DFT results

- CaCs2STe [Ima2]: optB88-vdW (remark: doubtful: the cell and its end members may not have kept one structure) energy relative to the composition-weighted average of Cs2CaTe2 and Cs2CaS2 in their Ibam forms 10.93 meV per atom
- CCs2N2 [C2/m]: SCAN+rVV10 electron band mass 0.87 m₀
- Al6As4InSb3 [C2/m]: GGA-PBEsol lowest optical-branch frequency at the BZ center (negative for an imaginary mode) 44.01 cm^-1
- Mg2P2Sr [P-3m1]: GGA-PBEsol V/N 22.8 Å^3/atom
- tetragonal rutile O2Sn: HSE06 hybrid DFT calculated band gap 2.79 eV; vs measured: band gap = 3.6 eV (bulk)
- Au2MgSn [Fm-3m]: r2SCAN+rVV10 density of states within about 0.2 eV of the Fermi energy 0.257 states/eV per atom, mean magnitude of the group velocity on the Fermi surface 11.79 10⁵ m/s
- HfPtS2Se2 [Cm]: HSE03 (remark: doubtful: the cells may differ in a second way, such as a distortion that only some of them made, so their differences needn't come from the stated change) calculated direct gap E_g,dir 1.567 eV
- Kr [Pm-3n]: DFT-LDA V/N 40.1 Å^3/atom
- Be2Ge2P3Bi [C2]: DD-r2SCANH calculated direct gap E_g,dir 1.228 eV
- Al2As6GaIn3 [P3m1]: r2SCAN meta-GGA electron band mass 0.06 m₀
- CN2TaW2 [Amm2]: DFT-LDA calculated band gap 0.00 eV
- LaSn2Y [P4/mmm]: r2SCAN meta-GGA (remark: doubtful) mean magnitude of the group velocity on the Fermi surface 3.076 10⁵ m/s
- Cu2HgPbS2Te2 [Fmm2]: r2SCAN meta-GGA ΔH_f -0.19 eV per atom
- 2H-CSi, ε_[0001] = -3%, uniaxial: PBEsol on HSE06 bands with spin–orbit coupling μ_n (directional avg., T = 300 K) 1508 cm²/(V s), μ_e along the stress axis at 300 K 1764 cm²/(V s), average μ_e perpendicular to the stress direction at T = 300 K 1380 cm²/(V s), hole mobility parallel to the applied stress at 300 K 950.8 cm²/(V s); vs measured: CSi (4H, P63mc): electron mobility = 400 cm²/(V s) (1e+18 carriers per cm³, approximate value); unstrained CSi (phase not stated): hole mobility = 115 cm²/(V s)
- NbRu5Si4 [P4/mmm]: optB88-vdW (remark: doubtful) density of states within about 0.2 eV of the Fermi energy 0.380 states/eV per atom
- Ga2InNi3Ti3 [Amm2]: GGA-PBEsol V/N 14.1 Å^3/atom